DFT results

Compound, Symmetry, System, Functional, Remark, Result
diamond cubic Si, Fd-3m, "interstitial N next to interstitial O, charge -1, atom: N with 3 Si at 1.72 to 1.76 Å, part of the defect", r²SCAN ΔSCF, such values missed their lab check; one k-point can split like atoms by about 0.3 eV, core-level N 1s binding-energy shift (relative to N on Si's site at charge -1) -0.41 eV; initial-state part of the N 1s shift (relative to N on Si's site at charge -1) -0.85 eV; final-state (screening) part of the N 1s shift (relative to N on Si's site at charge -1) 0.44 eV
aqueous-phase Si–C bond cleavage by H2O in a Si(CH3)3-CH3 cluster model of low-k organosilicate glass, -, "microsolvated by 3 additional waters, in pure water, direct adduct-free channel, not the lowest channel located", LC-ωPBE-D3(BJ)/SMD//B3LYP-D4, this method missed its lab check, Gibbs energy barrier at 25 °C (largest rise from the reactants or any minimum reached first) 238.6 kJ/mol
adsorbed HfI4 on amorphous HfO2 at an OH coverage of 6.7 groups per nm², -, "non-dissociative adsorption, θ = 0.84 nm⁻²", RPBE-D3//r²SCAN+rVV10, "not checked against measurements; one small patch, and a learned potential made the glass", adsorption energy (negative if bound) -2.43 eV
gaseous Sn(vinyl)⁻, -, anion of: vinyltin, ωB97M-V//ωB97X-D3(BJ), -, ground-state spin multiplicity 3
hydrogen interstitial near the heterointerface of an amorphous HfO2 film on amorphous In3GaZn2O8, -, "1.7 Å deep in the amorphous HfO2 measured from interface #1, number of bonds: 1 to O for charge +1 e, 1 to In and 1 to Zn for charge -1 e", TASK, one site in one model; its depth differs with its charge; the same calculation in HSE06 missed its lab check, transition level above valence band of amorphous In3GaZn2O8 (+1/-1) 1.99 eV
SiH2I2 on unpassivated RuAl(110), -, "coverage 1.00 per nm², reacted: split into SiH (on Ru), H (on Ru), I (on Ru) and I (on Al and Ru), 1 Si-H and 2 I-Si bonds opened", r²SCAN+rVV10, this method missed its lab check; other products may be lower, reactive adsorption energy from the gas (negative if exothermic) -5.81 eV
bulk monoclinic (P21/c) Hf0.5Zr0.5O2, -, -, r²SCAN+rVV10, not checked against measurements, volume per cation 34.59 Å³
bixbyite indium(III) oxide, -, "Co atom occupying an In lattice site, charge +1, spin 1/2, on the In site with 6 O at a mean 2.18 Å, about S6 symmetry, nucleus: O with 4 In at 2.11 to 2.24 Å, 4.02 Å from the atom with the most spin, mean of 6 alike", r²SCAN on HSE06 geometries, -, quadrupole coupling eQVzz/h of ¹⁷O 1.67 MHz; net spin on the atom (in its Voronoi cell) 0.002 electrons
gaseous FeF(CO)2, -, name: dicarbonylfluoroiron, binary-encounter-Bethe (BEB) theory on Hartree-Fock orbitals with an ωB97M-V threshold, not checked against measurements; Hartree-Fock's electronic state may differ from DFT's; a ground state's spin is unsure, peak total electron-impact ionization cross section 8.70 Å²; electron energy at the peak of the ionization cross section 108 eV
a-MoO3 surface (4.1 OH nm⁻²) representing the native oxide of molybdenum, -, "reaction Hf(NMe2)4 → Hf(NMe2)3* + NMe2* (Hf(NMe2)4 = tetrakis(dimethylamido)hafnium) at a full inhibitor layer of (dimethylamino)trimethylsilane (bound by SiMe3(NMe2) + H* → SiC3H9* + C2H7N; 2.7 per nm²), supercell area 1.46 nm², p_gas = 10 Pa", transition-state theory on r²SCAN+rVV10, "not checked against measurements; a surface atom is drawn up, over an unknown barrier; from a constrained structure, not a true saddle; one patch of a glass that a learned potential made; the product can fall back, so it assumes a further step that takes 1 s; with estimated vibrations", "log10 of the net rate per site in s⁻¹, ignoring competing reactions (150 °C) -10.7; log10 of the net rate per site in s⁻¹, ignoring competing reactions (250 °C) -11.7; log10 of the net rate per site in s⁻¹, ignoring competing reactions (350 °C) -12.4"
Br⁺ fragment ion production via e⁻ + SiFBr2 → SiFBr + Br⁺ + 2e⁻ in the gas phase, -, -, CCSD(T)//ωB97X-D3(BJ), not checked against measurements, thermochemical threshold energy at 0 K 13.68 eV
"the aqueous conversion of [HfCl3(H2O)5]⁺ (dodecahedral, singlet) to [HfCl3(H2O)4]⁺ (pentagonal bipyramidal, singlet)", -, balanced by liquid water, PBE0-D3(BJ)/SMD//B3LYP-D4 with no outer waters, not checked against measurements, standard Gibbs energy change at 25 °C -21.1 kJ/mol
"initially bare TiN(100), after adsorbing 5.6 O per nm²", -, "removal of one surface atom as Ti(g), 0.71 nm² cell", rev-vdW-DF2//r²SCAN+rVV10, "not checked against measurements; a rebuilt layer, which a real surface needn't reach; an upper bound", "removal energy (at the easiest site found, with any ligands taken from the surface) 12.06 eV"
non-crystalline In–Ga–Zn oxide with [In]:[Ga]:[Zn] = 2:1:2, -, "O atom (bonded to 2 Ga and 1 Zn; 3.07 Å from the defect) at an O vacancy holding two H (charge +2; as one H on metal and a hydroxyl; the missing O was bonded to 1 In, 1 Ga and 2 Zn; nearest metals Zn at 1.8 Å, Zn at 2.0 Å, Ga at 2.2 Å, In at 2.9 Å and Zn at 3.3 Å)", r²SCAN, "not checked against measurements; a learned potential made the glass; without the cell's charged background, about 0.2 eV higher per unit of positive charge; with the core hole its sign may differ", initial-state O 1s binding-energy shift (relative to its element's mean in the defect-free film) 0.23 eV; initial-state O 1s binding-energy shift (relative to the same atom without the defect) 0.00 eV
"(2,4-dimethylpentadienyl)(ethylcyclopentadienyl)ruthenium adsorbed on dried amorphous SiO2, with strained, exposed Si and 1.4 free OH per nm²", -, "non-dissociative adsorption, θ = 0.69 nm⁻²", r²SCAN+rVV10, "one small patch, and a learned potential made the glass; the surface is metastable, as it has a lower form", deformation energy of the surface 1.52 eV; deformation energy of the adsorbate 1.26 eV; interaction energy of the deformed adsorbate and surface -3.87 eV; nonlocal dispersion term of the adsorption energy -0.55 eV
a free-standing (001) film of 5 cation layers cut from polar orthorhombic (Pca21) ZrO2, -, "polar axis c, bare, faces named by its polarization as cut", one-shot HSE06 on r²SCAN+rVV10 orbitals and geometries, "not checked against measurements; the film left that phase as it relaxed, and what it became depends on the search", "excess energy per surface area (mean of both faces, relative to the crystal) 1.658 J/m²; energy relative to the bulk monoclinic (P21/c) phase 614.9 meV per cation"
elementary step Mo(NH3)Br3* → Mo(HBr)(NH2)Br2* on β-Mo2N(001) with Mo/N termination, -, -, RPBE//rev-vdW-DF2, "the barrier may be far too high, as the path may not begin at the reactant's lowest pose; only an estimate, as no saddle converged", activation barrier from the adsorbed reactant 1.66 eV
indium(III) phosphide, -, "N–O complex (N_{P}–O_{P}), q = 0, point group Cs", HSE06 at r²SCAN's lattice, -, "mean distance from O to 3 In neighbours (for the defect's O, 64-site cell, one k-point) 2.200 Å; mean distance from N to 4 In neighbours (for the defect's N, 64-site cell, one k-point) 2.242 Å"
polar o-Hf0.5Zr0.5O2 with 6.25% of the cations replaced by Sc and 1.56% of the O sites left vacant as compensation, -, "biaxially strained (+2%) (001) film, single Hf15Zr15Sc2O63 SQS, coherent polarization reversal, O-crossing path through Pbcm (cation planes traversed)", HSE06 on r²SCAN+rVV10 geometries, -, calculated band gap (at the transition state) 4.79 eV
Al-on-Zn substitutional defect near the amorphous HfO2/amorphous InGaZn4O7 heterointerface, -, 0.1 Å into the a-InGaZn4O7 from interface 1, HSE06, one site in one model; shallow levels aren't counted, stable charge across the gap of amorphous InGaZn4O7 1 e
InGaZnO4 in a low-density amorphous state at 5.53 g/cm³, -, "In atom (bonded to 4 O; 3.34 Å from the defect) at interstitial H (charge -1; as a hydroxyl; nearest metals Zn at 2.4 Å, Zn at 2.5 Å, Zn at 2.7 Å, In at 3.2 Å and Ga at 3.3 Å)", r²SCAN, "such values missed their lab check, which had only other elements; a learned potential made the glass; it may ionize in a larger cell; metals trap two of the electrons, and in HSE06 such forms are almost never as stable as charge +1; includes a lasting rearrangement of the glass", quadrupole coupling C_Q of ¹¹⁵In -282 MHz; field-gradient asymmetry η 0.33
reaction GaH2(AsH3)⁺(g) → GaH2⁺(g) + AsH3(g), -, -, ωB97M-V//ωB97X-D3(BJ), not checked against measurements, dissociation energy at 0 K 1.33 eV
NH3* + Cl* -> NH2* + HCl* on Al/Sc-terminated Al3Sc (111), -, -, harmonic transition-state theory on r²SCAN+rVV10//rev-vdW-DF2, the same calculation in rev-vdW-DF2 missed its lab check on barriers, "log10 of the forward rate constant in s⁻¹ (200 °C, per site at unit coverages) -3.5; log10 of the forward rate constant in s⁻¹ (300 °C, per site at unit coverages) -0.9; log10 of the forward rate constant in s⁻¹ (400 °C, per site at unit coverages) 1.0; log10 of the backward rate constant in s⁻¹ (300 °C, per site at unit coverages) 9.9"
a-AlOF, -, "ligand transfer F* + TiCl4 → Cl* + TiFCl3, which hands Cl to a top Al atom (originally bonded to 4 F and 2 O), surface unit cell of 1.39 nm²", r²SCAN+rVV10, one site of one small amorphous model; the product has a lower form; the starting site has a lower form, zero-point correction to the reaction energy (from the separated reactants to the separated products) -0.03 eV
gaseous WF5(NH2), -, -, PBE0-D3(BJ), -, shortest W-F distance (centre to ligand) 1.834 Å; longest W-F distance (centre to ligand) 1.866 Å; W-N distance (centre to ligand) 1.930 Å; intrinsic atomic orbital charge on the central W 2.36 e; Bader charge on the central W 3.43 e
gas-phase dissociative electron attachment e⁻ + AlMe(NHtBu) → AlMe + NHtBu⁻, -, -, CCSD(T)//ωB97X-D3(BJ), not checked against measurements, thermochemical threshold energy at 0 K 1.89 eV
organosilicate glass (SiCOH) with two methyl groups to three Si (modelled as Si27C18O45H54), -, "reaction Si-CH3 + HBr → Si-Br + CH4 of one molecule with one Si-CH3 bond, at one 1.85 Å bond picked for a low product, with the attacked Si bonded to 3 O and 1 C, and the leaving C to 3 H and 1 Si at angles of 111°, 111° and 111° to the bond", rev-vdW-DF2 on r²SCAN+rVV10 geometries, "barely checked against measurements; the glass is a bond-switching model; probably about 0.2 eV too low, to judge by coupled cluster on molecules", transition-state energy (relative to the free gas and the empty glass) 1.49 eV; activation barrier (from the molecule's lowest state beside the bond) 1.57 eV
AlH3(N(CH3)3) adsorbed on Al-terminated θ-CuAl2(001) precovered with 1.1 dmap per nm², -, "1.83 nm² cell, dmap: 1-dimethylamino-2-propoxide", RPBE//rev-vdW-DF2, the same calculation in rev-vdW-DF2 missed its lab check on clean surfaces; the surface itself rearranges, adsorption energy (negative if bound) -0.81 eV
amorphous Ga2O3, -, "O atom (neighbours Ga at 1.85 Å (which has 4 O), Ga at 1.94 Å (4 O), Ga at 1.99 Å (5 O)), defect-free, quenched sample 3, 1 eV broadening, energy scale calibrated to ZnO's measured peak", LAK with a full core hole on r²SCAN geometries, such values missed their lab check; a learned potential made the glass, onset of the O K-edge absorption (where the cross-section reaches 0.25 Mb) 532.92 eV; centroid of the O K-edge absorption (over 528 to 548 eV) 538.65 eV; peak energy of the O K-edge absorption (1st of 2 peaks) 534.9 eV; peak energy of the O K-edge absorption (2nd of 2 peaks) 537.4 eV
aqueous oxidation of the Si-Si bond of SiH(SiH3)2-SiH3 (a cluster model of silicon) by H2O2 with H3O⁺, -, "3 extra waters included explicitly, relative to the preassociated etchant at 1 M, single-step oxidation path", r²SCAN-D4/SMD//B3LYP-D4, this method missed its lab check, "Gibbs energy of the reactant complex relative to the separated reactants (25 °C) 25.3 kJ/mol; Gibbs energy of the transition state relative to the separated reactants (2 Si-O bonds form, Si-Si breaks, O-O breaks and 2 H transfers, 25 °C) 90.4 kJ/mol; Gibbs energy of the product complex relative to the separated reactants (25 °C) -454.5 kJ/mol"
B2 osmium monosilicide, -, r2SCAN-relaxed structure, PBEsol, -, ballistic conductance per area (across the (001) plane) 0.455 ×10¹⁵ S/m²; ballistic conductance per area (across the (110) plane) 0.484 ×10¹⁵ S/m²; ballistic conductance per area (across the (111) plane) 0.500 ×10¹⁵ S/m²
clean (0001) face of Al2O3 in the alpha phase, -, "surface O atom (bonded to H and 3 Al; donating an H bond to O; 0.1 Å below the adsorbate-free surface's top heavy atom) beside reacted acetic acid (split into C2H3O2 (on Al) and H (on O)), adsorbed at an areal density of 0.73/nm²", r²SCAN+rVV10, other products may be lower, bond length O-H 1.03 Å; shortest bond length O-Al 1.83 Å; longest bond length O-Al 2.01 Å; hydrogen-bond length from H to its acceptor (donated to O) 1.52 Å